{"formula": "α-cristobalite SiO2(101) surface with 4.9 single silanol groups per nm²", "case": "band of the O-H stretch of hydrogen-bonded OH bonded to Ge (the higher in wavenumber of 2 such; one mode per cell) at the reacting site before the step Ge-O-H* + HfCl4 → Ge-O-HfCl3* + HCl (earlier: GeCl4 binds at O-H and loses Cl as HCl, then H2O replaces the grafted group's Cl with OH, releasing HCl (three times)), supercell cross-section 1.6 nm²", "xc": "r2SCAN+rVV10", "d_avg of the bonds involved in the stretching mode [Å]": 0.978, "interatomic force constant along the bond axis, from the Cartesian Hessian [eV/Å²]": 42.7, "length of the H···O hydrogen bond [Å]": 1.90}
{"formula": "inward diffusion of H at the Si-terminated C49-TiSi2(021) surface", "case": "axes a < c < b, the most weakly bound atom of an adsorbed layer of 9.8 H atoms/nm² (8 per cell), with the others left on the surface, from its most stable site on the surface to that up to 2.37 Å deep", "xc": "rev-vdW-DF2", "remark": "not checked against measurements; the real surface would probably be partly covered by its own adatoms", "effective barrier for the overall process, ZPE not included [eV]": 1.06, "ΔZPE‡ [eV]": 0, "pre-exponential factor at 300 °C [s⁻¹]": 8.7e+12}
{"formula": "amorphous In-Ga-Zn oxide (In:Ga:Zn = 5:1:3)", "case": "O atom (bonded to 2 In and 2 Zn at 1.91 to 2.23 Å) (the lower in coupling of 2 such), defect-free, quenched sample 5", "xc": "HSE06 on r2SCAN geometries", "remark": "such values missed their lab check; a learned potential made the glass", "nuclear quadrupole coupling constant C_Q of ¹⁷O [MHz]": -1.35}
{"formula": "hexagonal ZnO (P63mc) with P substituting for 6.25% of the Zn atoms (2.6×10²¹ cm⁻³)", "case": "periodic array of neutral dopants, undoped r2SCAN lattice, site symmetry m, no SOC", "xc": "DFT (r2SCAN)", "remark": "not checked against measurements", "electron Fermi energy (E_F − E_c) with the donors replaced by host atoms and their electrons compensated by jellium [eV]": 1.785}
{"formula": "beta-Si3N4", "case": "complex of a titanium-for-silicon substitution and a magnesium-for-silicon substitution, charge state -1, total spin 1/2, approximate point group C1", "xc": "hybrid DFT (HSE06)", "sum of Mg atomic spin populations [electrons]": 0.00, "sum of N atomic spin populations [electrons]": 0.99, "sum of Si atomic spin populations [electrons]": 0.01, "sum of Ti atomic spin populations [electrons]": 0.00}
{"formula": "clean Si(001)-2×1", "case": "band of the twist of GeH2 bonded to two Ge (one mode per cell) at the reacting site after the step Ge2H6(g) → Ge2H5* + H* (at neighbouring atoms of two dimers in one row (bare Si and bare Ge)), 2.4 nm² cell", "xc": "r2SCAN+rVV10", "remark": "not checked against measurements; the product may have lower forms", "IR intensity per cell with the field normal to the surface [km/mol]": 4.6}
{"formula": "cubic GaAs", "sg": "F-43m", "case": "Au on Ga's site at the Ga core of the 90° Shockley partial, Burgers vector 1/6⟨112⟩, line along ⟨110⟩, glide plane (111), core structure: glide set, with the double-period reconstruction, one defect per 16.0 Å of line", "xc": "dielectric-dependent r2SCAN hybrid on r2SCAN geometries", "remark": "the same calculation in r2SCAN missed its lab check in Si", "E_b to the dislocation (E_b > 0 attractive), E_F at midgap, q_core = 0, q_bulk = -1 [eV]": 1.36}
{"formula": "ZnTe (F-43m) with Sb on 6.25% of the Te sites (1.1×10²¹ cm⁻³)", "case": "periodic array of neutral dopants, at the undoped r2SCAN+rVV10 lattice, no spin-orbit coupling", "xc": "HSE06 on r2SCAN geometries", "remark": "not checked against measurements", "Fermi energy measured down from the top of the valence band in the dopant-free host with as many holes and a uniform neutralizing background [eV]": 0.260}
{"formula": "bare TiN(100)", "case": "ordered monolayer of the alcohol C12H26O (R-OH → RO* + ½ H2, R = dodecyl), 3.74 molecules per nm², 1 per cell", "xc": "r2SCAN+rVV10 on rev-vdW-DF2 geometries", "remark": "not checked against measurements", "grafting energy per molecule from the vapour onto the ungrafted surface (favourable when negative) [eV]": -2.45, "work function of the surface without the monolayer [eV]": 2.80}
{"formula": "Si dangling bond back-bonded to three Si atoms near the HfSiO4/Si(001) interface", "case": "0.6 Å into the Si from interface 1, the upper (001) face of Si against HfSiO4, total charge +1, reaction: Si-H + H on an anion → bare Si + H2", "xc": "HISS + transition-state theory with a kT/h prefactor", "remark": "one path at one site in one model; the H2 is bound to the site; the same calculation in HSE06 missed its lab check", "base-10 logarithm of the reverse rate constant (s⁻¹) including zero-point energy at 125 °C": 10.4, "base-10 logarithm of the reverse rate constant (s⁻¹) including zero-point energy at 400 °C": 11.6}
{"formula": "Ni(111) bearing 1.2 terrace Cl per nm²", "case": "etch step *Ni + *Cl → NiCl(g) (the Ni is an adatom, and takes Cl from the terrace), 0.83 nm^2 surface supercell", "xc": "RPBE//r2SCAN+rVV10", "remark": "not checked against measurements; a higher saddle may lie on the way", "activation energy E_a [eV]": 0.21, "reverse reaction barrier with the products still adsorbed [eV]": 0.18}
{"formula": "trigonal Ni2Al3", "sg": "P-3m1", "case": "nitrogen at an interstitial site, additional low-energy N_i geometry, neighbors Al ×4 and Ni ×1, nearest perfect-crystal Ni site 1.58 Å away", "xc": "RPBE on rescaled r2SCAN geometries", "remark": "not checked against measurements; the lowest interstitial has a host atom off its site, which may take a high barrier to reach", "energy relative to r2SCAN's most stable site (N next to 4 Al, host Ni displaced off the lattice sites), without zero-point energy [eV]": 0.07}
{"formula": "NH3* dissociation to NH2* + H* on PF3/Rh(111) with 3.0 PF3 species/nm²", "case": "cell cross-section 1.01 nm^2", "xc": "RPBE//rev-vdW-DF2", "activation energy from the adsorbed reactant [eV]": 1.55, "reverse barrier height, E_b,rev, from products at infinite separation on the surface [eV]": 1.15, "coverage-induced shift of the transition-state energy from its clean-surface value, both relative to the gas phase [eV]": -0.05}
{"formula": "Si3H8* → SiH3SiHSiH3* + H* step on Si-terminated t-WSi2(112) at a CH3 precoverage of 4.8 nm⁻²", "case": "cell cross-section 1.24 nm^2", "xc": "optB88-vdW//rev-vdW-DF2", "remark": "not checked against measurements; the layer rearranges into a higher form than its reference, and a lower one may exist", "reaction energy for separately adsorbed reactants and products [eV]": 0.09}
{"formula": "adsorbed silicon atom on the Mo/Si-terminated (103) facet of MoSi2 in the C11b structure", "case": "surface reconstruction not considered", "xc": "r2SCAN + transition-state theory with r2SCAN vibrations", "remark": "this method missed its lab check on pure metals' adatoms; may include the magnetism of the slab's underside; this ideal face wouldn't be stable in equilibrium", "log10 of the defect diffusion coefficient in cm²/s at 300 °C perpendicular to [010]": -10.2}
{"formula": "bare amorphous Al2O3", "case": "O atom (bonded to C, and to Al of the surface) of intact adsorbed acetylacetone (enol), coverage 0.90 per nm²", "xc": "HSE06 ΔSCF on r2SCAN+rVV10 geometries", "remark": "not checked against measurements; one small patch, and a learned potential made the glass; at best metastable, as a reacted form is lower", "O 1s core-electron binding energy (CEBE) shift referenced to O attached to C in an isolated Hacac molecule [eV]": 0.19}
{"formula": "the product complex of the gas-phase protolysis Cu(hfac)(cod) + HCl → Cu(cod)Cl + Hhfac", "case": "singlet; Hhfac: hexafluoroacetylacetone (enol), cod: 1,5-cyclooctadiene, hfac: hexafluoroacetylacetonate", "xc": "ωB97M-V//ωB97X-D3(BJ)", "remark": "not checked against measurements", "298 K enthalpy referenced to the isolated reactants [kJ/mol]": -27.7}
{"formula": "amorphous In-Zn oxide (In:Zn = 1:5)", "case": "In atom (bonded to 4 O; 3.70 Å from the defect) at an O vacancy holding two H (charge 0; as two H on metals; the missing O was bonded to 2 In and 2 Zn; nearest metals Zn at 1.9 Å, In at 2.2 Å, In at 2.5 Å, Zn at 2.7 Å and Zn at 3.6 Å)", "xc": "HSE06 on r2SCAN geometries", "remark": "such values missed their lab check, which had only other elements; a learned potential made the glass", "¹¹⁵In quadrupolar coupling constant C_Q [MHz]": -213}
{"formula": "gas-phase ligand-exchange reaction SiF4 + BCl3 → SiClF3 + BCl2F", "xc": "ωB97M-V//ωB97X-D3(BJ)", "Eckart tunnelling factor κ at 100 °C for the highest TS": 1, "Eckart tunnelling factor κ at 200 °C for the highest TS": 1, "Eckart tunnelling factor κ at 300 °C for the highest TS": 1, "Eckart tunnelling factor κ at 400 °C for the highest TS": 1}
{"formula": "cubic BAs", "sg": "F-43m", "case": "Y on B's site, charge +2, Y relaxed off the site, no free-carrier scattering, 1e20 defects/cm³", "xc": "HSE06 (partly with r2SCAN force constants) + T-matrix and Boltzmann transport", "remark": "the same calculation in r2SCAN missed its lab check on dopants that give free carriers; rough, as its electronic state depends on the k-points; the force constants are rough", "κ_lat at room temperature with the defects modeled as pure mass disorder [W m⁻¹ K⁻¹]": 199, "LTC at room temperature with the defect modelled solely by changes in interatomic force constants [W m⁻¹ K⁻¹]": 92.1}
{"formula": "oxygen vacancy (V_O) with adjacent lanthanum-for-hafnium substitution (2 La for 2 Hf) near the interface of amorphous SiO2 with amorphous HfO2", "case": "depth in a-HfO2 = 2.7 Å, relative to interface 1", "xc": "DFT (r2SCAN)", "remark": "one site in one model; shallow levels aren't counted; includes a wider rearrangement of the stack", "equilibrium trap charge state with E_F at E_v of a-HfO2 [e]": 2, "most stable charge state when E_F lies at the CBM of a-HfO2 [e]": -1}
{"formula": "CH2C(CH2)NH* → CH2C(CH2)N* + H* on Hf/N-terminated HfN(100)", "xc": "r2SCAN+rVV10//rev-vdW-DF2", "remark": "the same calculation in rev-vdW-DF2 missed its lab check", "activation energy from the adsorbed reactant [eV]": 1.49}
{"formula": "reaction MoCp2Cl2(g) + 6 HCHO(g) → Mo(s) + 5 C2H2(g) + 6 CO(g) + 5 H2(g) + 2 HCl(g)", "xc": "CCSD(T) with measured sublimation enthalpies", "ΔH(298 K) of reaction [eV]": 9.79}
{"formula": "HF2⁻-induced rupture of the Si–Si bond in the model silicon cluster SiH3-SiH3 in water", "case": "microsolvated by 6 additional H2O, c(etchant) = 1 mol/L, direct path without an adduct", "xc": "ωB97M-V/C-PCM//B3LYP-D4", "remark": "this method missed its lab check; the change with temperature is unreliable", "log10 of the Eyring rate constant per bond (s⁻¹) at 80 °C and 1 M etchant": -4.1}
{"formula": "wurtzite GaN", "sg": "P63mc", "case": "Be on Ga's site next to F on N's site, net spin 1 μB at charge 0 and 0 μB at charge -1", "xc": "hybrid DFT (HSE06)", "remark": "one charge is never the lowest (negative U)", "configuration-coordinate difference ΔQ between the q = 0 and q = -1 equilibrium geometries [amu^½ Å]": 3.58, "maximum ionic displacement between the 0 and -1 charge states [Å]": 0.31}
{"formula": "SnF4(001)", "case": "reaction Sn(Me2amd)* + F* + H(Me2amd)(g) → Sn(Me2amd)2* + HF(g) (Me2amd = N,N'-dimethylacetamidinate) at a top Sn atom (originally bonded to 6 F), 1.65 nm² cell", "xc": "RPBE//r2SCAN+rVV10", "remark": "not checked against measurements", "reaction energy of the ligand's uptake [eV]": 0.02}
{"formula": "HCOOH* dissociation to HCOO* + H* on CO/Ir(111) with 7.8 CO species/nm²", "case": "cell cross-section 1.03 nm^2", "xc": "rev-vdW-DF2", "remark": "the layer rearranges into a higher form than its reference, and a lower one may exist", "stretched O-H bond length in the TS geometry (bond breaking) [Å]": 1.51, "transition-state imaginary-mode wavenumber with immobile slab atoms, sign dropped [cm-1]": 369, "transition-state net Bader charge of the adsorbate [e]": -0.31, "ZPE correction to the forward barrier [eV]": -0.17}
{"formula": "reaction of the F⁻ anion with the silicon nitride model compound Si(OH)3-NHSi(NH2)3 to break the Si–N bond under aqueous conditions", "case": "3 extra explicit H2O, [etchant] = 1 M, associative pathway", "xc": "r2SCAN-D4/SMD//B3LYP-D4", "remark": "this method missed its lab check", "Gibbs free energy of the product complex relative to the separated reactants at 25 °C [kJ/mol]": -9.1}
{"formula": "intermediate of the gas-phase abstraction MoO2Br2 + GeH3 → MoO2Br + GeH3Br", "case": "doublet, with both the old and the new bonds, off the path", "xc": "PW6B95-D3(BJ)//ωB97X-D3(BJ)", "remark": "not checked against measurements", "298 K enthalpy referenced to the isolated reactants [kJ/mol]": -66.8}
{"formula": "tetragonal ordered In0.5Al0.5P", "sg": "P-4m2", "case": "zinc at an interstitial site, Δμ_i = 0 for all elements, relative to the elemental phases", "xc": "rev-vdW-DF2 with HSE06 band edges", "remark": "a lower state may be missing; not checked against measurements", "formation energy with the Fermi level at midgap [eV]": 2.02, "preferred defect charge q with the electron chemical potential at mid-gap [e]": 2}
{"formula": "monoclinic InGaZnO4", "sg": "P2/m", "case": "complex of a missing indium atom and a silicon-for-gallium substitution, ordered-cation cell, In site, coordination number 6 (O), d_avg = 2.19 Å, M = 2 μB (q = +2), M = 1 μB (q = +1)", "xc": "HSE06 + one-dimensional multiphonon theory", "remark": "the same atoms are lower as another defect; from an extrapolated curve; other routes probably dominate; such values missed their lab check badly, and real capture can be far faster", "direct NMP electron capture cross section, 300 K, charge state +2 [cm²]": 1e-18, "direct NMP electron capture cross section, 150 K, charge state +2 [cm²]": 1e-19, "direct NMP electron capture cross section, 450 K, charge state +2 [cm²]": 6e-18, "electron capture coefficient C_n at room temperature by direct multiphonon capture, initial charge state +2 [cm³/s]": 2.4e-11, "thermal activation energy of σ_n near 300 K, electron capture at q = +2 [eV]": 0.11}
{"formula": "octafluorocyclobutane adsorbed on hydroxylated monoclinic HfO2(001), with 7.6 bridging OH per nm²", "case": "not dissociated, surface concentration 0.95E14 cm-2", "xc": "r2SCAN+rVV10", "adsorption-induced deformation energy of the surface [eV]": 0.01, "molecular deformation energy on adsorption [eV]": 0.01, "interaction energy (E_int) of the distorted fragments, adsorbate and surface [eV]": -0.53, "E_c^nl contribution to E_ads [eV]": -0.34}